{"compound": "phosphorus at the coincidence-lattice interface of iridium (111) with the oxygen-terminated (0001) face of α-quartz SiO2", "system": "most stable site, one solute atom per 0.83 nm², matched at 13:4 surface cells, rotated by 13.9°, SiO2 strained by -0.4% and -0.4%", "method": "r2SCAN", "remark": "an idealized interface, with no sites tried inside the SiO2; the partner has distorted", "shortest P-O distance from the solute [Å]": 1.59, "Bader charge on the P solute atom [e]": 1.98, "Voronoi cell volume of the P solute [Å^3]": 10.1}